{"formula": "HNMe2 adsorbed on bare InP(110)", "case": "coverage 0.68 per nm², intact", "xc": "RPBE-D3//r2SCAN+rVV10", "remark": "the same calculation in r2SCAN+rVV10 missed its lab check", "E_ad (negative values indicate attraction to the surface) [eV]": -1.20}
{"formula": "hexafluorobutadiene adsorbed on fluorinated β-Ga2O3(010), with 2.9 terminal F and 8.7 bridging F per nm²", "case": "non-dissociative adsorption, θ = 0.73 nm⁻²", "xc": "ωB97M-V//r2SCAN+rVV10", "remark": "not checked against measurements; the surface is metastable, as it has a lower form", "E_ad (negative values indicate attraction to the surface) [eV]": -0.96}
{"formula": "SiH3(NMe2) adsorbed on Ir(111), with a quarter layer of O in fcc hollows (2×2)", "case": "non-dissociative adsorption, θ = 0.98 nm⁻²", "xc": "r2SCAN+rVV10", "remark": "not checked against measurements; at best metastable, as a reacted form is lower in r2SCAN+rVV10", "E_ad (negative values indicate attraction to the surface) [eV]": -1.43}
{"formula": "F adatom on Mo(110) precovered with 6.2 O atoms per nm²", "case": "1.12 nm² surface supercell", "xc": "r2SCAN+rVV10//rev-vdW-DF2", "remark": "the same calculation in rev-vdW-DF2 missed its lab check on clean surfaces", "adsorption energy, with more negative values meaning stronger binding [eV]": -5.18, "change in adsorption energy relative to the clean surface (positive = weaker binding) [eV]": -0.04}
{"formula": "NH3 adsorbed on GaN(0001), with H on three in four of the top Ga atoms", "case": "non-dissociative adsorption, θ = 0.95 nm⁻²", "xc": "r2SCAN+rVV10", "remark": "not checked against measurements; the slab has an unscreened polarization field", "E_ad (negative values indicate attraction to the surface) [eV]": -2.01}
{"formula": "NO adsorbed on bare rutile TiO2(110)", "case": "coverage 0.87 per nm², intact", "xc": "r2SCAN+rVV10", "remark": "not checked against measurements; depends on the slab's thickness", "E_ad (negative values indicate attraction to the surface) [eV]": -0.55}
{"formula": "Ru(EtCp)2 adsorbed on Ru(0001) precovered with 7.5 NH per nm²", "case": "1.59 nm² surface supercell", "xc": "rev-vdW-DF2", "remark": "this method missed its lab check on clean surfaces", "adsorption energy, with more negative values meaning stronger binding [eV]": -1.08}
{"formula": "PH3/α-quartz SiO2(0001), geminal silanol density 9.7 nm⁻²", "case": "non-dissociative adsorption, θ = 0.70 nm⁻²", "xc": "RPA@PBEsol//r2SCAN+rVV10", "remark": "not checked against measurements", "E_ad (negative values indicate attraction to the surface) [eV]": -0.16}
{"formula": "PtCl2(CO)2 adsorbate on PtSi(011) with Si termination, indexed with axes b < a < c", "xc": "optB88-vdW//rev-vdW-DF2", "remark": "the same calculation in rev-vdW-DF2 missed its lab check; a pose with a barely broken bond is lower; some starts fell apart, so it may be short-lived", "adsorption energy, with more negative values meaning stronger binding [eV]": -1.81, "formation energy with Pt(s), CH4(g), H2O(g), HCl(g) and H2(g) as reference species [eV]": 2.29}
{"formula": "Cl adsorbed on the Al/Ni-terminated (110) surface of NiAl with 8.5 preadsorbed O atoms per nm²", "case": "0.94 nm² surface supercell", "xc": "r2SCAN+rVV10//rev-vdW-DF2", "remark": "the same calculation in rev-vdW-DF2 missed its lab check on clean surfaces; the surface itself rearranges; the layer rearranges into a higher form than its reference, and a lower one may exist", "adsorption energy, with more negative values meaning stronger binding [eV]": -3.02, "change in adsorption energy relative to the clean surface (positive = weaker binding) [eV]": 0.44}
{"formula": "SnCl4 adsorbed on OH-terminated amorphous Al2O3 (7.2 OH nm⁻²)", "case": "non-dissociative adsorption, θ = 0.90 nm⁻²", "xc": "rev-vdW-DF2//r2SCAN+rVV10", "remark": "not checked against measurements; one small patch, and a learned potential made the glass; the surface is metastable, as it has a lower form", "E_ad (negative values indicate attraction to the surface) [eV]": -1.24}
{"formula": "AlEt3 adsorbed on Si(100)-(2×1), with one Cl on each dimer atom", "case": "non-dissociative adsorption, θ = 0.85 nm⁻²", "xc": "rev-vdW-DF2//r2SCAN+rVV10", "remark": "not checked against measurements; counts from the monomer, though the vapour can be largely dimers; at best metastable, as a reacted form is lower in r2SCAN+rVV10", "E_ad (negative values indicate attraction to the surface) [eV]": -0.51}
{"formula": "N2O adsorbate on a fluorinated wurtzite-type ZnO(10-10) slab, 11.9 F atoms/nm²", "case": "non-dissociative adsorption, θ = 0.75 nm⁻²", "xc": "ωB97M-V//r2SCAN+rVV10", "remark": "not checked against measurements; the surface is metastable, as it has a lower form", "E_ad (negative values indicate attraction to the surface) [eV]": -0.38}
{"formula": "C2H2 adsorbate on IrSi(011) with Si termination, indexed with axes b < a < c", "xc": "rev-vdW-DF2", "remark": "this method missed its lab check", "adsorption energy, with more negative values meaning stronger binding [eV]": -2.25, "ΔE_form (ref. CH4(g) and H2(g)) [eV]": 2.26}
{"formula": "HfCl4 on clean Si0.5Ge0.5(100), p(2×2) reconstruction with asymmetric (buckled) dimers", "case": "non-dissociative adsorption, θ = 0.82 nm⁻²", "xc": "RPBE-D3//r2SCAN+rVV10", "remark": "the same calculation in r2SCAN+rVV10 missed its lab check; one random arrangement of the alloy", "E_ad (negative values indicate attraction to the surface) [eV]": -0.92}
{"formula": "Hf(OiPr)4 adsorbed on hydroxylated monoclinic HfO2(-111), with 2.3 terminal OH and 2.3 bridging OH per nm²", "case": "non-dissociative adsorption, θ = 0.57 nm⁻²", "xc": "r2SCAN+rVV10", "remark": "not checked against measurements; counts from the monomer, though the vapour can be largely dimers", "E_ad (negative values indicate attraction to the surface) [eV]": -4.26}
{"formula": "AlF2I adsorbed at the Al-terminated γ-TiAl(110) surface", "xc": "RPBE//rev-vdW-DF2", "remark": "the same calculation in rev-vdW-DF2 missed its lab check", "adsorption energy, with more negative values meaning stronger binding [eV]": -1.59, "formation energy referenced to solid Al and gas-phase HF, HI and H2 [eV]": -4.82}
{"formula": "InMe3 adsorbed on fluorinated bixbyite Y2O3(111), with 3.1 bridging F per nm²", "case": "non-dissociative adsorption, θ = 0.52 nm⁻²", "xc": "RPBE-D3//r2SCAN+rVV10", "remark": "not checked against measurements", "E_ad (negative values indicate attraction to the surface) [eV]": -1.30}
{"formula": "AlHBr2 adsorbed on the Al/Sc-terminated Al3Sc(111) surface", "xc": "r2SCAN+rVV10//rev-vdW-DF2", "remark": "the same calculation in rev-vdW-DF2 missed its lab check; some starts fell apart, so it may be short-lived", "adsorption energy, with more negative values meaning stronger binding [eV]": -1.99, "E_f [reference phases: Al(s), HBr(g), H2(g)] [eV]": -3.66}
{"formula": "SiBr4 adsorbed on the silicon-terminated (021) face of the C49 polymorph of TiSi2 (a axis shortest, b axis longest)", "xc": "RPBE//rev-vdW-DF2", "remark": "the same calculation in rev-vdW-DF2 missed its lab check", "adsorption energy, with more negative values meaning stronger binding [eV]": 0.22, "ΔE_f (vs. HBr(g), SiH4(g), H2(g)) [eV]": -2.41}
{"formula": "BuOH adsorbed on bare θ-TaN(0001), ending in Ta", "case": "non-dissociative adsorption, θ = 1.12 nm⁻²", "xc": "r2SCAN+rVV10", "remark": "this method missed its lab check; the surface is metastable, as it has a lower form; at best metastable, as a reacted form is lower in r2SCAN+rVV10", "E_ad (negative values indicate attraction to the surface) [eV]": -1.40}
{"formula": "AlMe2Cl adsorbed on bare Pd(111)", "case": "coverage 0.95 per nm², intact", "xc": "rev-vdW-DF2", "remark": "the same calculation in r2SCAN+rVV10 missed its lab check; partly dissociated, with a bond stretched by over 18%; counts from the monomer, though the vapour can be largely dimers", "E_ad (negative values indicate attraction to the surface) [eV]": -1.90}
{"formula": "AlMe3 adsorbed on bare CoSi2(111), ending in a Si-Co-Si trilayer", "case": "non-dissociative adsorption, θ = 0.91 nm⁻²", "xc": "r2SCAN+rVV10", "remark": "not checked against measurements; counts from the monomer, though the vapour can be largely dimers; at best metastable, as a reacted form is lower in r2SCAN+rVV10", "E_ad (negative values indicate attraction to the surface) [eV]": -0.83}
{"formula": "N2O on clean Ge(100)-p(2×2) with buckled dimers", "case": "non-dissociative adsorption, θ = 0.78 nm⁻²", "xc": "RPBE-D3//r2SCAN+rVV10", "remark": "the same calculation in r2SCAN+rVV10 missed its lab check; at best metastable, as a reacted form is lower in r2SCAN+rVV10", "E_ad (negative values indicate attraction to the surface) [eV]": -0.21}